Calculated properties

C20H28CuNa2O26 (C2/m)
functional: r²SCAN+rVV10
electrons per atom (filled shells, Cu 3d): 9.2
band centre from the valence band top (filled shells, Cu 3d): -2.18 eV
electrons per atom (filled shells, H 1s): 0.4
band centre from the valence band top (filled shells, H 1s): -7.80 eV
electrons per atom (filled shells, C 2p): 2.3
band centre from the valence band top (filled shells, C 2p): -5.95 eV

V2SiO5 (Fddd)
functional: r²SCAN+U
distance to the next valence band of its spin: 0.35 eV

MgTi2(PO4)3 (R-3c)
functional: r²SCAN+U
electron mass (in the ab plane): 47 m_e
electron mass (along c): 6.5 m_e

Ag3Te2 (P-42_1m)
functional: r²SCAN+rVV10
mean Bader basin volume (Ag): 20.4 Å³
mean Bader basin volume (Te): 33.0 Å³

PrRu2Si2 (I4/mmm)
functional: DFT-r2SCAN
elastic constant (C11): 276 GPa
elastic constant (C12): 116 GPa
elastic constant (C13): 76.4 GPa
elastic constant (C33): 180 GPa
elastic constant (C44): 82.8 GPa
elastic constant (C66): 121 GPa

Zr6Ge2B (P-62m)
functional: DFT-r2SCAN
volume: 19 Å³ per atom

MoCrRh6 (P4/mmm)
functional: DFT-r2SCAN
site moments (Mo): 0.16 μB
site moments (Cr): 2.87 μB

Ba2Ag6Ga3 (P-62m)
functional: DFT-r2SCAN
mean Bader basin volume (Ba): 27.0 Å³
mean Bader basin volume (Ag): 23.9 Å³
mean Bader basin volume (Ga): 21.1 Å³

Ba2Pt4Zn5 (Fmmm)
functional: DFT-r2SCAN
interband ε2 (0.5 eV): 79
interband ε2 (0.75 eV): 47
interband ε2 (1 eV): 40
interband ε2 (1.25 eV): 27
interband ε2 (1.5 eV): 21
interband ε2 (2 eV): 17

RbTlPdCl4 (Pmmm)
functional: r²SCAN+rVV10
energy above hull: 12 meV/atom
cohesive energy: 3.18 eV/atom
density: 4.18 g/cm³
formation energy with spin-orbit coupling: -1.314 eV/atom

Cu2TiS3 (C2/m)
functional: r²SCAN shifted to the HSE06 gap
refractive index at long wavelengths: 3.34
electronic permittivity: 11.1
refractive index at 589 nm: 3.98
birefringence at long wavelengths: 0.254
birefringence at 589 nm: 0.463
onset of direct absorption at 1 per μm: 1.31 eV

Er10Mn13C18 (I-43m)
functional: DFT-r2SCAN
remark: 4f moments left out
log moment slope with log volume: 2.61
hydrostatic bulk modulus: 151 GPa